First-principles data

TiTaNbIr in F-43m / r²SCAN / C11 366 GPa / C12 151 GPa / C44 76.9 GPa
Li3Tl2Br5 in C2/m / r2SCAN+rVV10 shifted to the HSE06 gap / refractive index n (λ → ∞) 1.99 / ε_inf 3.94 / RI at 589 nm 2.05 / static electronic birefringence 0.036 / birefringence Δn at 589 nm 0.042 / Abbe number (νd) 21
YCoIn5 in P4/mmm / r²SCAN / imaginary part of the dielectric constant due to interband transitions at 0.5 eV 37 / imaginary part of the dielectric constant due to interband transitions at 0.75 eV 36 / imaginary part of the dielectric constant due to interband transitions at 1 eV 29 / imaginary part of the dielectric constant due to interband transitions at 1.25 eV 26 / imaginary part of the dielectric constant due to interband transitions at 1.5 eV 26 / imaginary part of the dielectric constant due to interband transitions at 2 eV 39
Gd2Ti2O5Te2 in I4/mmm, 155Gd Mössbauer spectrum / r2SCAN+rVV10 / Gd isomer shift relative to the SmPd3 source 0.56 mm/s / quadrupole coupling eQV_zz at the Gd site 3.61 mm/s / electric field gradient Vzz at Gd 8.21 ×10²¹ V/m² / (Vxx − Vyy)/Vzz at the Gd site 0.00
Cs3Ca2CdCl9 in P-3m1 / r2SCAN+rVV10 / CBM effective mass 0.76 mₑ
LiBC2O4F2 in Cmcm / r²SCAN / distance between the nearest carbon and oxygen atoms 1.21 Å / distance between the nearest boron and fluorine atoms 1.37 Å / distance between the nearest lithium and fluorine atoms 2.01 Å
Zr2Ni2Sb in P4/mbm / r²SCAN / cell volume per atom 17.2 Å³/atom
YAgTeSe in P21 / r2SCAN+rVV10 / electric field gradient Vzz at Ag 5.12 ×10²¹ V/m² / (Vxx − Vyy)/Vzz at the Ag site 0.21 / electric field gradient Vzz at Y 1.43 ×10²¹ V/m² / (Vxx − Vyy)/Vzz at the Y site 0.41 / electric field gradient Vzz at Te 11.7 ×10²¹ V/m² / (Vxx − Vyy)/Vzz at the Te site 0.79
Ba3Au4Ge4 in Immm / r²SCAN (remark: metallic, and in good metals electrons carry most of the heat) / Pugh's ductility index (B/G) 2.36 / speed of sound (longitudinal) 3.29 km s⁻¹ / transverse wave speed cT 1.71 km s⁻¹ / average sound velocity 1.91 km s⁻¹ / θD 193 K / minimum lattice thermal conductivity 0.43 W m⁻¹ K⁻¹
C10H22N2O4Zn in C2/c / r2SCAN+rVV10 / hole mass along the b-axis 9.9 mₑ / m* of holes at 2° from the a-axis 16 mₑ
Fe2P-type Pt2Ge / r²SCAN / electronic DOS at the Fermi energy 0.19 per eV per atom
NiCr2S4 in Fd-3m / r²SCAN / reflectance at 450 nm 33 % / reflectance at 550 nm 33 % / reflectance at 633 nm 30 % / reflectance at 650 nm 29 %
CsCdH in Cmcm / r2SCAN+rVV10 / unscreened intraband plasma energy 3.44 eV / lowest unscreened intraband plasma energy over electric-field directions 0.50 eV / position of the lowest plasmon resonance 2.63 eV / width of the transparent window on the high-energy side of the plasmon 0.25 eV / solar energy absorption of an opaque layer 56 % / light transmittance τv of a 10 nm layer 71 %
YNiRu2Ga4 in R-3m / r²SCAN / C11 250 GPa / C12 114 GPa / C13 81.5 GPa / C33 158 GPa / C44 60.6 GPa / C14 -32.3 GPa
VMnFe2 in P4/mmm / r²SCAN / electronic DOS at the Fermi energy 0.71 per eV per atom
calcium metavanadate (CaV2O6) in C2/m / r2SCAN with spin–orbit coupling / energy separation of the spin-split valence bands 0.00 meV / VB spin-splitting coefficient α 0.00 eV Å / CB spin splitting 0.00 meV / spin-splitting coefficient α for conduction electrons 0.00 eV Å